Calculated properties

Crystal	System	Method	Remark	ΔE‡ relative to the adsorbed state [eV]	Transition-state energy relative to the separated reactants [eV]	E_TS − E_products(ads) [eV]
α-AlF3(01-12) with one extra AlF3 formula unit	ligand transfer F* + HBr → Br* + HF, which hands Br to the added Al atom (originally bonded to 5 F), cell area 1.92 nm²	HSE06-D3(BJ)//r2SCAN+rVV10	r2SCAN+rVV10 missed its lab check on barriers; the barrier may be largely the molecule's release from another site	1.54	0.61	0.59